α-aluminium oxide, silicon-for-aluminum substitution neighboring an aluminum vacancy, charge +1, spin 3/2, about C3 symmetry, nucleus: O with 3 Al at 1.87 to 1.94 Å, with the most spin, mean of 3 alike by HSE06 (remark: the ground state is unsure) -> principal component of A(¹⁷O) with the smallest absolute value 24.6 MHz, ¹⁷O HFC principal value Aii (second largest in magnitude) 24.8 MHz, ¹⁷O principal hyperfine coupling constant (largest in magnitude) -97.4 MHz, core spin-polarisation contribution to A_iso(¹⁷O) 34.0 MHz
α-quartz silicon dioxide, copper in an interstitial position, charge 0, spin 1/2, about C2 symmetry, nucleus: O with 2 Si at 1.62 Å, 4.57 Å from the atom with the most spin, mean of 2 alike by HSE06 (remark: this charge is never the stable one) -> principal component of A(¹⁷O) with the smallest absolute value -3.68 MHz, ¹⁷O HFC principal value Aii (second largest in magnitude) -3.77 MHz, ¹⁷O principal hyperfine coupling constant (largest in magnitude) -7.24 MHz, core spin-polarisation contribution to A_iso(¹⁷O) 0.77 MHz
monoclinic hafnium dioxide (space group #14), aluminum-for-hafnium substitution neighboring an oxygen vacancy, charge +2, spin 1/2, on the O site with 3 Hf at a mean 2.08 Å, about C1 symmetry, nucleus: O with 1 Al at 1.86 Å and 1 Hf at 2.13 Å, with the most spin by HSE06 -> principal component of A(¹⁷O) with the smallest absolute value 69.3 MHz, ¹⁷O HFC principal value Aii (second largest in magnitude) 72.6 MHz, ¹⁷O principal hyperfine coupling constant (largest in magnitude) -302 MHz, core spin-polarisation contribution to A_iso(¹⁷O) 107 MHz
wurtzite ZnO (space group P63mc), Cu on Zn's site next to a vacancy of Zn, charge +1, spin 2, about C1 symmetry, nucleus: O with 3 Zn at 2.00 to 2.02 Å, 3.87 Å from the atom with the most spin by HSE06 (remark: the ground state is unsure; sensitive to the k-mesh) -> principal component of A(¹⁷O) with the smallest absolute value 17.9 MHz, ¹⁷O HFC principal value Aii (second largest in magnitude) 18.0 MHz, ¹⁷O principal hyperfine coupling constant (largest in magnitude) -76.4 MHz, core spin-polarisation contribution to A_iso(¹⁷O) 27.1 MHz
IGZO (space group #10), phosphorus-for-oxygen substitution, Ga and Zn ordered in rows, charge +2, spin 1/2, on the O site with 2 Ga and 2 Zn at a mean 2.03 Å, about C1 symmetry, nucleus: O with 1 P at 1.61 Å and 1 In at 2.20 Å, 1.61 Å from the atom with the most spin by HSE06 (remark: this charge is never the stable one) -> principal component of A(¹⁷O) with the smallest absolute value -2.88 MHz, ¹⁷O HFC principal value Aii (second largest in magnitude) -3.29 MHz, ¹⁷O principal hyperfine coupling constant (largest in magnitude) -61.2 MHz, core spin-polarisation contribution to A_iso(¹⁷O) 15.8 MHz
baddeleyite (zirconium oxide), iron-for-zirconium substitution, charge 0, spin 2, about C1 symmetry, nucleus: O with 1 Fe at 1.82 Å and 2 Zr at 2.15 to 2.20 Å, 1.82 Å from the atom with the most spin by HSE06 (remark: the ground state is unsure) -> principal component of A(¹⁷O) with the smallest absolute value 2.22 MHz, ¹⁷O HFC principal value Aii (second largest in magnitude) -8.21 MHz, ¹⁷O principal hyperfine coupling constant (largest in magnitude) -12.8 MHz, core spin-polarisation contribution to A_iso(¹⁷O) 1.99 MHz
rutile titania (space group #136), titanium vacancy, charge -1, spin 1/2, about C1 symmetry, nucleus: O with 1 O at 1.30 Å and 1 Ti at 2.24 Å, part of the defect and with the most spin by HSE06 (remark: this charge is never the stable one; the state is in doubt) -> principal component of A(¹⁷O) with the smallest absolute value 42.9 MHz, ¹⁷O HFC principal value Aii (second largest in magnitude) 48.1 MHz, ¹⁷O principal hyperfine coupling constant (largest in magnitude) -243 MHz, core spin-polarisation contribution to A_iso(¹⁷O) 80.4 MHz
ordered Hf0.5Zr0.5O2 (space group #7), aluminum-for-zirconium substitution, polar orthorhombic phase, Hf and Zr in alternate (001) planes, charge +1, spin 1, about C1 symmetry, nucleus: O with 2 Hf at 2.02 to 2.21 Å and 1 Zr at 2.15 Å, 2.65 Å from the atom with the most spin by HSE06 (remark: a lower, rearranged state exists) -> principal component of A(¹⁷O) with the smallest absolute value 0.14 MHz, ¹⁷O HFC principal value Aii (second largest in magnitude) 0.47 MHz, ¹⁷O principal hyperfine coupling constant (largest in magnitude) -14.9 MHz, core spin-polarisation contribution to A_iso(¹⁷O) 4.29 MHz
α-quartz germanium oxide (space group #152), oxygen vacancy neighboring hydrogen in an interstitial position, charge 0, spin 1/2, about C1 symmetry, nucleus: O with 2 Ge at 1.73 to 1.78 Å, 3.97 Å from the atom with the most spin by HSE06 (remark: this charge is never the stable one) -> principal component of A(¹⁷O) with the smallest absolute value -51.8 MHz, ¹⁷O HFC principal value Aii (second largest in magnitude) -52.6 MHz, ¹⁷O principal hyperfine coupling constant (largest in magnitude) -83.6 MHz, core spin-polarisation contribution to A_iso(¹⁷O) 7.47 MHz
disilicon dinitride oxide (space group #36), phosphorus-for-silicon substitution, charge 0, spin 1/2, about C1 symmetry, nucleus: O with 2 Si at 1.61 Å, 3.82 Å from the atom with the most spin by HSE06 (remark: this charge is never the stable one) -> principal component of A(¹⁷O) with the smallest absolute value -6.50 MHz, ¹⁷O HFC principal value Aii (second largest in magnitude) -6.79 MHz, ¹⁷O principal hyperfine coupling constant (largest in magnitude) -8.55 MHz, core spin-polarisation contribution to A_iso(¹⁷O) 0.29 MHz
bixbyite indium sesquioxide, titanium-for-indium substitution neighboring interstitial oxygen, charge 0, spin 1/2, on the In site with 6 O at a mean 2.19 Å, about C1 symmetry, nucleus: O with 1 Ti at 1.95 Å, 1 O at 2.04 Å and 2 In at 2.12 to 2.23 Å, 2.04 Å from the atom with the most spin by HSE06 (remark: this charge is never the stable one) -> principal component of A(¹⁷O) with the smallest absolute value -0.77 MHz, ¹⁷O HFC principal value Aii (second largest in magnitude) -1.51 MHz, ¹⁷O principal hyperfine coupling constant (largest in magnitude) -224 MHz, core spin-polarisation contribution to A_iso(¹⁷O) 65.8 MHz